Simulation summary

formula; space group; system; method; remark; result
Ti4Mo3; I4/mmm; -; N12; -; density of states within about 0.2 eV of the Fermi level 1.508 states/eV per atom
CuZr; Cm, no. 8; -4.5% strain along [001], no Poisson relaxation; r2SCAN; -; "density of states within about 0.2 eV of the Fermi level 0.880 states/eV per atom; energy relative to the unstrained cell 20.36 meV/atom; uniaxial stress, positive in tension -8.441 GPa"
hcp Nb; P63/mmc; -; r2SCAN; -; "density of states within about 0.2 eV of the Fermi level 1.310 states/eV per atom; mean Fermi velocity 5.151 10⁵ m/s"
Ge3TeSSe4; P3m1, no. 156; lattice fixed to that of Pt3TeSSe4; HSE06+D3(BJ); -; density of states within about 0.2 eV of the Fermi level 0.207 states/eV per atom
Ti3VRu2Si4; Amm2, no. 38; +3% strain along [010], no Poisson relaxation; PBEsol; -; "density of states within about 0.2 eV of the Fermi level 0.811 states/eV per atom; largest spin moment on one atom 0.000 μB; energy relative to the unstrained cell 13.86 meV/atom; uniaxial stress, positive in tension 10.20 GPa"
PbNiPt2O6; Cmmm, no. 65; -; LDA; -; density of states within about 0.2 eV of the Fermi level 0.531 states/eV per atom
rock-salt titanium carbide; Fm-3m, no. 225; -; optB88-vdW; -; density of states within about 0.2 eV of the Fermi level 0.147 states/eV per atom
Cr2CuN; Pmmn, no. 59; -; HSE06; -; density of states within about 0.2 eV of the Fermi level 0.594 states/eV per atom
ψ-Au3In2; -; -; PBEsol; -; density of states within about 0.2 eV of the Fermi level 0.266 states/eV per atom
epsilon-tantalum nitride; P-62m, no. 189; ε_[1-100] = +3%, uniaxial; TM; doubtful: the average over energy may be far from the value at the Fermi level itself, and can even change the other way; density of states within about 0.2 eV of the Fermi level 0.101 states/eV per atom
RhCo6Pd; P-6m2, no. 187; -; AM05; -; "density of states within about 0.2 eV of the Fermi level 0.731 states/eV per atom; spin polarisation near the Fermi level -47.40 %; largest spin moment on one atom 1.722 μB"
UAuCu4; F-43m, no. 216; +2.4% strain along [001], no Poisson relaxation; LDA; not the ground state; "density of states within about 0.2 eV of the Fermi level 2.062 states/eV per atom; spin polarisation near the Fermi level 82.92 %; largest spin moment on one atom 1.331 μB"